4H-carborundum, H interstitial next to a vanadium dopant on a Si site, quasi-cubic Si site, spin moment 1 μB in charge state -1 and 2 μB in charge state -2 | HSE06 hybrid DFT (remark: such values missed their lab check) | emission width at 0 K (hole capture at charge -2): 0.42 eV
ordered Hf₀.₅Zr₀.₅O₂ in Pc, #7, Cr dopant on a Hf site, μ_tot(q = -1) = 3 μB, μ_tot(q = -2) = 4 μB | HISS (remark: the host also self-traps holes; such values missed their lab check) | emission width at 0 K (hole capture at charge -2): 0.60 eV
wurtzite GaN in P63mc, Mn on Ga's site next to a vacancy of N, net spin 4 μB at charge +1 and 5 μB at charge 0, in a metastable form at charge +1 | r2SCAN meta-GGA (remark: such values missed their lab check) | emission width at 0 K (electron capture at charge +1): 0.40 eV
m-hafnium dioxide, vacancy-W pair (V_{O}–W_{Hf}), O site with 4 Hf ligands, mean bond length 2.20 Å, net spin moment 1 μB when the charge is +1 and 2 μB when it is 0 | DD-r2SCAN (remark: such values missed their lab check) | emission width at 0 K (electron capture at charge +1): 0.50 eV
wurtzite zinc(II) oxide in P6₃mc, #186, vacancy-Ag pair (V_{Zn}–Ag_{Zn}), μ_tot(q = -1) = 0 μB, μ_tot(q = -2) = 1 μB | DD-r2SCAN (remark: a lower electronic state was found; such values missed their lab check) | emission width at 0 K (electron capture at charge -1): 0.40 eV | emission width at 0 K (hole capture at charge -2): 0.36 eV
β-Si3N4 in P63/m, Mg on Si's site next to Si on N's site, on the N site with 3 Si neighbours at a mean 1.73 Å, net spin 1 μB at charge +2 and 0 μB at charge +1, in a metastable form at charge +2 | HSE06 hybrid DFT (remark: such values missed their lab check) | emission width at 0 K (electron capture at charge +2): 0.68 eV
corundum (aluminium oxide), C dopant on an Al site, μ_tot(q = +1) = 0 μB, μ_tot(q = 0) = 1 μB | r2SCAN meta-GGA (remark: such values missed their lab check) | emission width at 0 K (electron capture at charge +1): 0.80 eV | emission width at 0 K (hole capture at charge 0): 0.90 eV
c-elemental silicon, Sb-Bi pair (Sb_{Si}–Bi_{Si}), μ_tot(q = +2) = 0 μB, μ_tot(q = +1) = 1 μB | r2SCAN meta-GGA (remark: the pair isn't bound at some charges; depends on the cell's size; such values missed their lab check) | emission width at 0 K (electron capture at charge +2): 0.04 eV | emission width at 0 K (hole capture at charge +1): 0.05 eV
diamond (carbon), W on a lattice site, μ_tot(q = -2) = 0 μB, μ_tot(q = -3) = 1 μB | DD-r2SCAN (remark: an unsure charge correction; such values missed their lab check) | emission width at 0 K (hole capture at charge -3): 0.11 eV